Computed values

GeSn2S4Se2 (C2/m) was studied in HSE06+D3, where its calculated electronic band gap equals 1.5 eV.
Within hybrid DFT (HSE06), Na2HgSiSSe3 (Cm) is found to have a threshold energy for strong absorption (10 per micrometer) of 3.016 eV, a R at 589 nm of 18.68 %, a 589 nm refractive index of 2.522, an Im(ñ) at 589 nm of 0.002, a 193 nm refractive index of 2.195 and an Im(ñ) at 193 nm of 1.194.
InBN2 (R3m) was studied in SCAN, where its calculated minimum direct energy gap equals 1.133 eV.
Sc3AuGa3Ge2 (P-62m) was studied in MACE-MPA-0 (machine-learned potential), where its ΔH_f equals -0.7 eV/atom.
tetragonal NbMoAl6 (P4/mmm, #123) was studied in HSEsol, where its calculated electronic band gap equals 0.0 eV.
orthorhombic BiCN2F (Cmcm, #63) was studied in DFT (PBEsol), where its θ_D from the mean sound velocity equals 343.2 K.
Within GAM, orthorhombic SrV10O15 (Cmce, #64) (remark: doubtful: the cell isn't fully relaxed) is found to have a highest spin magnetic moment among all atomic sites of 2.165 μ_B.
Within HSE12, trigonal ordered CrS1.5Se0.5 (P3m1, #156) (+1% biaxial strain parallel to (0001)) is found to have a calculated electronic band gap of 0.6 eV.
Zr2RuGe2 (P4/mbm) was studied in hybrid DFT (HSE06), where its DOS within ~0.2 eV of E_F equals 0.234 states/eV per atom.
Within DFT (r2SCAN), okayamalite (Ca2B2SiO7) (+2% strain along the [100] axis, no transverse cell relaxation) is found to have a conduction-band effective mass of 0.56 m₀.
BaGa2HfO6 (R-3) was studied in DFT (r2SCAN), where its ΔH_f equals -2.8 eV/atom.
tetragonal sodium niobate (P4mm, #99) was studied in DFT (LDA) (remark: doubtful), where its conduction-band effective mass equals 0.40 m₀.
orthorhombic Ga4AlN2As3 (Imm2, #44) was studied in hybrid DFT (HSE06), where its calculated electronic band gap equals 1.1 eV.
Within PET-OMat-S (machine-learned potential), A15 V3Co (+1% axial strain in the [110] direction) is found to have an atomic volume of 13 Å^3/atom.
orthorhombic Li3La3Pd2PtSi3 (Imm2, #44) (same cell size and shape as Li3Sc3Pd2PtSi3) was studied in revTPSS (remark: doubtful), where its conduction-band effective mass equals 0.62 m₀.
Nb11Ru (Immm) was studied in PET-OMAD-S (machine-learned potential), where its atomic volume equals 17 Å^3/atom.
rhombohedral MoPt4 (R-3m, #166) was studied in DFT (r2SCAN), where its atomic volume equals 15 Å^3/atom.
hexagonal iron(II) sulfide (P-6m2, #187) (same cell size and shape as TiS) was studied in PBEsol+DMFT, where its maximum long-time d-shell magnetic moment in the paramagnetic phase equals 2.619 μ_B and its highest instantaneous on-site magnetic moment of the d electrons equals 2.859 μ_B.
Within hybrid DFT (HSE06), Ni12AlP3 (P4/mmm) is found to have a DOS within ~0.4 eV of E_F of 0.399 states/eV per atom.
YHf3N4 (P63/mmc) was studied in optB88-vdW, where its calculated electronic band gap equals 0.0 eV.
Within hybrid DFT (HSE06), rhombohedral InGa3Al3As7 (R3m, #160) is found to have a calculated electronic band gap of 1.2 eV.
monoclinic tungsten diarsenide (C2/m, #12) (under biaxial strain of +2.4% in the (100) plane, other dimensions fixed) was studied in DFT (r2SCAN), where its DOS within ~0.2 eV of E_F equals 0.369 states/eV per atom, its ΔE vs. the undeformed cell equals 20.74 meV atom⁻¹ and its average in-plane stress (σ_xx + σ_yy)/2 (tensile > 0) equals 7.807 GPa.
monoclinic Ti2W5 (C2/m, #12) (+1.6% strain along the [010] axis, no transverse cell relaxation) was studied in PET-OMat-S (machine-learned potential), where its ΔE vs. the undeformed cell equals 4.344 meV atom⁻¹ and its applied uniaxial stress (σ > 0 for tension) equals 5.312 GPa.
cubic Ba2BiAsO6 (Fm-3m, #225) was studied in DD-PBE0, where its calculated minimum direct energy gap equals 4.110 eV.
Within DFT (PBEsol), AuVS2 (R-3m) (at 15 GPa) is found to have a DOS within ~0.2 eV of E_F of 0.358 states/eV per atom and a Fermi velocity averaged over the Fermi surface of 4.120 10⁵ m/s.
Within PET-OMat-S (machine-learned potential), SrIrNiBiSb (P4/nmm) is found to have an elastic modulus C44 of 32.86 GPa, a polycrystalline Poisson's ratio ν (Hill average) of 0.333, a polycrystalline longitudinal sound velocity of 3.475 km s⁻¹, a transverse sound velocity v_t of the polycrystalline aggregate of 1.740 km s⁻¹ and a θ_D from the mean sound velocity of 206.1 K.
Within MN12-L, rhombohedral CS14 (R-3m, #166) (at 6 GPa) is found to have a calculated minimum direct energy gap of 2.896 eV.
FePt2Ga (I4/mmm) (+2% uniaxial strain along [001]) was studied in DFT (PBEsol), where its DOS within ~0.2 eV of E_F equals 0.780 states/eV per atom, its Fermi velocity averaged over the Fermi surface equals 3.130 10⁵ m/s, its spin polarisation in the vicinity of the Fermi level equals -66.01 %, its highest spin magnetic moment among all atomic sites equals 2.906 μ_B, its orbital moment m_orb of the most strongly magnetic element equals 0.029 μ_B and its ΔE vs. the undeformed cell equals 2.864 meV atom⁻¹.
In2Tl2Al3Sb7 (R3m) was studied in DFT (r2SCAN), where its atomic volume equals 33 Å^3/atom.
Within DFT (PBEsol), CuAu-ordered GaP0.5As0.5 (+1% biaxial strain parallel to (001)) (remark: without LO-TO splitting) is found to have a highest Γ-point phonon frequency of 339 cm-1.
monoclinic Ni5AgCu4Sn2 (Cm, #8) was studied in DFT (r2SCAN), where its lattice parameter a equals 14.03 Å, its b lattice parameter equals 4.302 Å, its unit-cell parameter c equals 5.584 Å, its density ρ equals 9.572 g/cm^3, its average distance from each atom to its closest neighbor equals 2.526 Å and its conventional-cell β equals 113.2 °.
monoclinic Y4SnSbS2 (P2/m, #10) (-2.4% biaxial strain parallel to (010)) was studied in DFT (r2SCAN), where its maximum first-shell S–neighbour separation r_max equals 2.893 Å and its lattice strain perpendicular to the (010) planes equals 1.867 %.